DFT-r2SCAN run on ScRu2Ga2 [P4/mbm], neutral Sc-on-Ru antisite, 30-atom cell finished: mean density of states in a window of roughly ±0.4 eV centred on EF = 0.478 states/eV per atom
DFT-HSE06 run on MgAs2O6 [P-31m], (11-20) slab, d_slab = 7.2 Å finished: electron affinity (EA) = 5.0 eV
DFT-HSE06 run on AlCo2Si2 [P-3m1], substitutional Au on the Co site (AuCo), 1/12 substitution finished: ΔE_sub = 1.4 eV
DFT-r2SCAN run on Cu2YMg4 [R-3m], neutral C interstitial (C_{i}), supercell size: 28 atoms finished: largest displacement magnitude among host-lattice atoms = 0.340 angstrom
DFT-r2SCAN run on MnRhNiAl [F-43m], (110) surface, 8.3 Å film finished: mean density of states in a window of roughly ±0.2 eV centred on EF = 0.507 states/eV per atom, spin polarisation in the vicinity of the Fermi level = -7.15 %, maximum site-projected spin moment = 4.026 μ_B
v2-sregTM run on NpRu2Si2 [I4/mmm] finished: net spin moment = 0.7 Bohr magnetons per atom
vdW-DF2 run on MnFe3PtPd, (110) film, about 8 Å thick (on the ordered crystal's own axes) (remark: doubtful) finished: mean density of states in a window of roughly ±0.2 eV centred on EF = 1.151 states/eV per atom, spin polarisation in the vicinity of the Fermi level = -29.27 %, maximum site-projected spin moment = 3.115 μ_B
DFT-r2SCAN run on Ta2Te3, substitutional I on the Te site (ITe) (site 1 of 3) in a sheet, 1/18 substitution finished: unit-cell edge length a = 3.577 angstrom, cell parameter along the b axis = 10.38 angstrom, z_max − z_min of the atomic positions = 4.140 angstrom, avg. dopant–NN distance (4 neighbors) = 2.978 angstrom, relative change in area per atom = 0.511 %
rSCAN run on AlPt2Y3Mg3 [P31m], neutral Pt-site vacancy (VPt), pure-element reservoirs, 54-atom supercell (remark: doubtful: it includes the strain energy of another functional's geometry) finished: ΔEf = 3.1 eV
DFT-PBEsol run on Zn2CdS2Se [R3m], (11-20) slab, d_slab = 7.9 Å finished: VBM depth below vacuum = 5.9 eV
HSEsol+SOC run on WPt3 [Pmmn], (001) surface, 9.7 Å film finished: calculated VBM–CBM gap = 0.0 eV
DFT-PBEsol run on In2ScKBr6 [R3], neutral In-site vacancy (VIn) (site 1 of 2), supercell size: 30 atoms finished: average outward relaxation of the first-neighbor shell around the defect = 0.039 angstrom, largest displacement magnitude among host-lattice atoms = 0.409 angstrom
DFT (LDA) run on SnInCu [F-43m], (110) slab, d_slab = 17.8 Å finished: calculated VBM–CBM gap = 0.0 eV
r2SCAN+D3(BJ) run on Hf4ZrSe8Te2 [Cm], sheet, 2 layers finished: electron affinity (EA) = 5.0 eV
N12 run on magnesium cyanamide (MgCN2) [P6_3/mmc], substitutional B on the C site (BC), doped with 12.5% boron (remark: doubtful: the moment doesn't fit the electron count, so bands are partly filled on this k-mesh) finished: total spin magnetic moment of the cell = 0.850 μ_B, maximum site-projected spin moment = 0.216 μ_B
r2SCAN+D3(BJ)-ATM run on Pd2ZrMg [Fm-3m], (110) slab, d_slab = 9.2 Å (remark: doubtful) finished: mean density of states in a window of roughly ±0.2 eV centred on EF = 0.653 states/eV per atom
DFT-r2SCAN run on Ga2Zn3Si3N8 [Cmm2], neutral N-site vacancy (VN) (next to 1 Ga and 3 Si), supercell size: 32 atoms (remark: doubtful) finished: total spin magnetic moment of the cell = 0.333 μ_B, maximum site-projected spin moment = 0.034 μ_B
MACE-MPA-0+D3(BJ) (machine-learned potential) run on ordered CdS0.25Te0.75 [R3m], neutral Cd-site vacancy (VCd) (site 3 of 4), pure-element reservoirs, 32-atom supercell finished: ΔEf = 1.9 eV
Stillinger-Weber (force field) run on Cd3ZnTeSe3 [Cm] finished: G_VRH = 28.93 GPa, E_VRH = 73.89 GPa, frequency of the highest optical mode at Γ in the computed cell = 297.5 cm-1, ΔE_mix vs. I-42m Cd3ZnTe4 and I-42m Cd3ZnSe4 = 10.17 meV atom⁻¹, ν_VRH = 0.277, polycrystalline longitudinal elastic wave velocity vl = 4.051 km s⁻¹
DFT-r2SCAN run on AlGa6CN6 [C2], small pair separation finished: unit-cell edge length a = 4.455 angstrom, cell parameter along the b axis = 32.12 angstrom, lattice parameter c = 4.463 angstrom, minimum C–C separation = 3.151 angstrom
DFT-r2SCAN run on WVO4 [P-421m], (100) surface, 9.4 Å film finished: mean density of states in a window of roughly ±0.2 eV centred on EF = 0.256 states/eV per atom
DFT-HSE06 run on PbLaSbO6 [P312], (11-20) slab, d_slab = 10.9 Å finished: surface energy per unit area = 1.1 J m⁻²
DFT-r2SCAN run on Bi2Sb2Se3Te3, neutral antisite Sb on the Te sublattice (SbTe) (3-fold site) in a sheet, supercell size: 20 atoms (remark: doubtful: the cells may differ in a second way, such as a distortion that only some of them made, so their differences needn't come from the stated change) finished: calculated largest energy gap near the Fermi level = 0.465 eV, calculated gap between the highest occupied and lowest unoccupied levels = 0.144 eV
Stillinger-Weber (force field) run on Zn6Hg4SeSTe8 [Cm] finished: bulk modulus = 51 GPa